| Compound | Symmetry | System | Theory | Remark | 1/(e·abs(mean RH)) at 295 K [×10²² cm⁻³] | Hall mobility per nanometre of carrier mean free path (T = 295 K) [cm² V⁻¹ s⁻¹] |
|---|---|---|---|---|---|---|
| CaZn2Si2 | I4/mmm | cell and coordinates from the r²SCAN meta-GGA | r2SCAN + Boltzmann transport with a constant mean free path | this method missed its lab check; the bands' parts of the mean Hall coefficient nearly cancel, so unequal scattering could change even its sign | 2.57 | 0.925 |
| LuNi2Si2 | I4/mmm | cell and coordinates from the r²SCAN meta-GGA | r2SCAN + SOC + Boltzmann transport with a constant mean free path | the same calculation in r2SCAN missed its lab check | 42.4 | 0.151 |